Calculated properties

Nb-Ru-Ni-Al compound NbRuNiAl (No. 119), (100) surface plane, thickness t = 6.0 Å by r2SCAN → surface energy 2.40 J m⁻²